When As substituting for S (site 3 of 3) in Ag₂GaS₃ [#9] (1/24 substitution) is calculated with HSEsol, the density of states within about 0.4 eV of the Fermi level is 0.399 states/eV per atom.
When Mg₂PdZn₅ [#139] is calculated with r2SCAN meta-GGA, the density of states within about 0.4 eV of the Fermi level is 0.291 states/eV per atom.